Calculations on Bi1 Li1 O6 Te1 (space group Imma, No. 74) with DFT (PBEsol) yield a hole mass (harmonic mean over directions) of 2.655 m_e. Calculations on Al1 Cu2 In1 O4 (space group C2/m, No. 12) ((001)-plane biaxial strain: -0.5%) with DFT (r2SCAN) (remark: doubtful) yield a hole mass (harmonic mean over directions) of 3.054 m_e. Calculations on O3 Sb1 Tl1 (space group R-3, No. 148) with DFT (PBEsol) yield a hole mass (harmonic mean over directions) of 1.001 m_e. With DFT (r2SCAN), we obtain for titanium dioxide (TiO<sub>2</sub>) (space group P3<sub>2</sub>21, No. 154) (remark: doubtful) a hole mass (harmonic mean over directions) of 1.735 m_e. In the lab, TiO2 (anatase, I41/amd) shows a hole mass of 0.8 m_e (298 K). With DFT (PBEsol), we obtain for double perovskite barium zinc tungstate (-1.2% [110] uniaxial strain) (remark: doubtful) a hole mass (harmonic mean over directions) of 0.785 m_e. Calculations on Cd1 Te2 Zn1 (space group Cm, No. 8) ((001)-plane biaxial strain: -3%) with DFT (PBEsol) yield a hole mass (harmonic mean over directions) of 0.206 m_e, an energy relative to the unstrained cell of 12.25 meV/atom and a mean in-plane stress, positive in tension of -2.082 GPa. Calculations on a sheet of SnCdSe2 (+1.5% uniaxial strain along a shortest lattice vector) with WC yield a hole mass (harmonic mean over directions) of 0.673 m_e. With GLLB-SC, we obtain for Nb1 O5 Ta1 (space group Cm, No. 8) ((001)-plane biaxial strain: -2.25%) a hole mass (harmonic mean over directions) of 1.771 m_e. Calculations on C5 Si1 (space group P3m1, No. 156) ((0001) plane strained biaxially by +1.5%, remaining dimensions unchanged) with DFT (r2SCAN) yield a hole mass (harmonic mean over directions) of 0.484 m_e, an energy relative to the unstrained cell of 7.844 meV/atom and a mean in-plane stress, positive in tension of 11.50 GPa. Calculations on Al2 N1 P1 (space group P-6m2, No. 187) with DFT (LDA) (remark: doubtful) yield a hole mass (harmonic mean over directions) of 1.152 m_e. With PBE+D3, we obtain for Na3 S3 Sb1 Se1 (space group R3m, No. 160) ((0001) plane strained biaxially by -2.25%, remaining dimensions unchanged) a hole mass (harmonic mean over directions) of 0.891 m_e. With DFT (PBEsol), we obtain for LaScHf2O7 (space group C2) a hole mass (harmonic mean over directions) of 1.596 m_e.